Simulation summary

hydroxylated α-cristobalite SiO$_{2}$(101) with 4.9 OH/nm² as single silanols, ordered monolayer of the aminosilane C22H49NSi (O-H* + R-SiMe2(NMe2) → O-SiMe2R* + HNMe2, R = octadecyl), packing density 2.45 molecules/nm², 2 per supercell by rev-vdW-DF2 -> gauche defect count of the molecular tails 0 per cell, mean count of surface attachment bonds 1 per molecule, mean molecule–substrate silicon–oxygen bond distance 1.69 Å
bare m-HfO$_{2}$(-111) surface, ordered monolayer of the amine C4H11N (R-NH2 → RNH2*, R = butyl), packing density 4.58 molecules/nm², 2 per supercell by rev-vdW-DF2 -> gauche defect count of the molecular tails 0 per cell, mean count of surface attachment bonds 1 per molecule, mean molecule–substrate nitrogen–hafnium bond distance 2.40 Å